[DFT-r2SCAN] Ba8CdTe3O18 in No. 14: crystal density = 6.56 g/cm³, decomposition energy ΔEd (compound minus competing phases) = 8 meV/atom, atomization energy per atom = 4.89 eV atom⁻¹
[DFT-r2SCAN] Zr6FeBi2 in No. 189: crystal density = 8.44 g/cm³, decomposition energy ΔEd (compound minus competing phases) = -18 meV/atom, atomization energy per atom = 5.16 eV atom⁻¹, DOS at EF = 0.62 per eV per atom